LAK on r2SCAN geometries predicts that a Zn atom (neighbours O at 1.81, 1.82 and 2.05 Å; nearest metal Ga at 2.94 Å; 2.38 Å from the defect) at an O vacancy (charge +1; the missing O was bonded to 2 Ga and 1 Zn; nearest metals Ga at 1.8 Å, Ga at 1.8 Å, Zn at 2.4 Å, Ga at 3.9 Å and In at 3.9 Å) in a-InGaZnO₄ (remark: not checked against measurements; a learned potential made the glass; the isotropic part lacks core polarization; this form is never the stable one in HSE06) has an isotropic ⁶⁷Zn hyperfine coupling constant of -11.4 MHz, a principal ⁶⁷Zn hyperfine coupling constant of smallest magnitude of -8.2 MHz, a principal ⁶⁷Zn hyperfine coupling constant of intermediate magnitude of -11.7 MHz and a principal ⁶⁷Zn hyperfine coupling constant of largest magnitude of -14.3 MHz.